First-principles data

rev-vdW-DF2 predicts that a (100) slab of NbTi (space group Cmmm, no. 65) (6.4 Å slab) has a work function Φ of 3.77 eV.
DFT (LDA) predicts that a (0001) slab of ScAu₃ (space group P6₃/mmc, no. 194) (12.0 Å slab) has a work function Φ of 4.77 eV.
DFT-PBEsol gives a (0001) slab of Cu₃Sn (space group P6₃/mmc, no. 194) (8.6 Å slab) a work function Φ of 4.51 eV.
DFT-PBE predicts that the (100) surface of HfTiGeSi3 (space group C2) (6.5 Å film) has a work function Φ of 4.12 eV.
r2SCAN+rVV10 gives a 2D sheet of NbW₂S₆ (space group Cm, no. 8) (1L) a work function Φ of 5.93 eV.
DFT (LDA) predicts that a (112̄0) slab of CoNiCu₂Al₆ (space group P3m1, no. 156) (4.0 Å slab) has a work function Φ of 4.63 eV.
RPBE gives a (112̄0) slab of ZrTiCS (space group R3m, no. 160) (10.0 Å slab) a work function Φ of 3.25 eV.
DFT (LDA) predicts that a film with its surfaces parallel to the (0001) planes of MgO (magnesium oxide) (thickness ≈ 11 Å, Ni substituted for the outermost Mg) has a work function Φ of 5.24 eV.
DFT-PBEsol gives the (11-20) surface of Cr2SbTe (space group P-6m2) (4.0 Å film) a work function Φ of 4.56 eV.
DFT-PBE predicts that a (010) slab of W₂Mo (space group Fmmm, no. 69) (4.5 Å slab) has a work function Φ of 4.51 eV.
RPBE gives a 2D sheet of CuC₂N₂S₂ a work function Φ of 5.39 eV.
PW91 predicts that a (0001) slab of TaNb₂Ru₉ (space group P3̄m1, no. 164) (20.0 Å slab) has a work function Φ of 4.42 eV.